{"compound": "α-cristobalite SiO2(101) surface with 4.9 single silanol groups per nm²", "system": "band of the Si-O stretch of OH bonded to Hf and Si (one mode per cell) at the reacting site after the step O-Hf(OMe)3* + H2S → O-Hf(OMe)2(SH)* + MeOH (earlier: Hf(OMe)4 monomer binds at O-H and loses OMe as MeOH), 1.6 nm² supercell", "method": "r2SCAN+rVV10", "remark": "the product may have lower forms; less sure, as it couples to atoms that were held", "participation of the named motion in the band [%]": 74}
{"compound": "heavily S-doped 4H-SiC (P6_3mc) with 6.25% substitution on the C sublattice (3.0×10²¹ cm⁻³)", "system": "periodic array of neutral dopants, site beside 4 Si (hexagonal), at the undoped r2SCAN lattice, a competing form, moved to the site beside 4 Si (quasi-cubic), site symmetry 3m", "method": "r2SCAN meta-GGA", "remark": "not checked against measurements", "energy relative to the preferred configuration with 3m site symmetry [eV]": 0.18, "average bond length around S [Å]": 2.253, "smallest interatomic separation between S and its nearest neighbors (NN) [Å]": 2.138, "largest first-shell S–neighbor separation [Å]": 2.291, "S off-center displacement [Å]": 0.06}
{"compound": "amorphous TiO2", "system": "one N2 molecule, at one cell's bottleneck, in a ring of 5 Ti and 5 O atoms, centred 1.59 Å from the nearest atom of the undisturbed glass, closest contact N to O 2.25 Å", "method": "rev-vdW-DF2 on r2SCAN+rVV10 geometries", "remark": "not checked against measurements; a learned potential made the glass; bonds of the glass change", "percolation barrier for permeation through the glass, measured from the free gas [eV]": 3.26, "energy barrier for diffusion along the easiest path through the glass (highest point minus lowest-energy site) [eV]": 2.79}
{"compound": "amorphous-phase Ga2O3", "system": "Ga atom (neighbours O at 1.81, 1.84, 1.85 and 1.87 Å; nearest metal Ga at 3.02 Å; 3.94 Å from the defect) at an O vacancy (charge +2; the missing O was bonded to 3 Ga; nearest metals Ga at 2.4 Å, Ga at 2.5 Å, Ga at 2.7 Å, Ga at 3.1 Å and Ga at 3.7 Å)", "method": "LAK on r2SCAN geometries", "remark": "such values missed their lab check; a learned potential made the glass; includes a lasting rearrangement of the glass", "quadrupole interaction constant C_Q of the ⁷¹Ga nucleus [MHz]": 9.9, "asymmetry parameter η of the electric field gradient tensor": 0.85}
{"compound": "ZnInGaO4", "space_group": "R3m", "system": "As on O's site, ordered model, (1 Ga + 3 Zn)-coordinated O site, charge -1, no free-carrier scattering, 1e20 defects/cm³, averaged over directions", "method": "r2SCAN + T-matrix and Boltzmann transport", "remark": "this method missed its lab check on dopants that give free carriers; the defect's scattering is probably a little low; the change in the bonds probably reaches beyond the atoms calculated; the real, disordered material conducts heat much less well", "lattice thermal conductivity κL at 200 K [W/(m·K)]": 26.6, "lattice thermal conductivity κL at 400 K [W/(m·K)]": 12.8, "lattice thermal conductivity κL at 600 K [W/(m·K)]": 8.57}
{"compound": "zincblende indium antimonide", "system": "Au_In, chemical potentials referenced to the elemental phases", "method": "rev-vdW-DF2 with HSE06 band edges", "remark": "an unsure finite-size correction; not checked against measurements", "defect formation energy at mid-gap [eV]": 1.39, "ground-state defect charge for EF − EV = Eg/2 [e]": -1}
{"compound": "Sn substituting for one Ru atom at a depth of 0.3 Å in Ru(10-11)", "method": "rev-vdW-DF2", "remark": "this method missed its lab check on pure metals", "formation energy of substitutional Sn on the Ru site (relative to bulk solid α-Sn and Ru) [eV]": -1.53, "E_segr from a like site at 4.4 Å depth to this site (negative if exothermic) [eV]": -2.31}
{"compound": "dititanium nitride", "space_group": "P42/mnm, no. 136", "system": "one B atom captured by the Ti monovacancy", "method": "r2SCAN+rVV10 on rescaled r2SCAN geometries", "remark": "not checked against measurements", "log₁₀ cv for 50% B trapping at 100 °C (cv in vacancies per host atom)": -4.3, "log₁₀ cv for 50% B trapping at 400 °C (cv in vacancies per host atom)": -2.4, "log₁₀ cv for 50% B trapping at 800 °C (cv in vacancies per host atom)": -1.5}